Calculated properties

Crystal; Space group; System; Method; Result
ThNF; P4/nmm; -; r2SCAN+rVV10; "D_calc 9.24 g/cm³; signed distance to the hull of all other phases (positive above) 10 meV atom⁻¹; E_coh per atom 7.18 eV/atom"
BaMgBiH; P3m1; -; HSE06 hybrid DFT; calculated smallest valence-to-conduction band separation at the same k-point 2.23 eV
LaOs2Si2; I4/mmm; wavelength: 633, thickness: 10; r2SCAN meta-GGA; "minimum plasma energy over polarizations 3.47 eV; power reflection coefficient at 633 nm 35 %; plasmonic quality factor −ε_1/ε_2 at 633 nm 0.00; CIE 1976 lightness (L*) 68; colour coordinate a* -4; CIELAB yellow-blue coordinate b* -1"
RbMgSbCl6; F-43m; -; r2SCAN+rVV10; average volume per atom 29.8 Å³/atom
Na3TbCl6; R3; -; r2SCAN meta-GGA; ε_s 6.0
KNbN2; Pna21; -; HSE06 hybrid DFT; average volume per atom 18.5 Å³/atom
MoNiB2; Amm2; -; r2SCAN meta-GGA; "signed distance to the hull of all other phases (positive above) 98 meV atom⁻¹; total density of states (TDOS) at E_F 0.44 per eV per atom"
NaLi4CuN2; P6/mmm; -; r2SCAN meta-GGA; heat of formation -0.31 eV/atom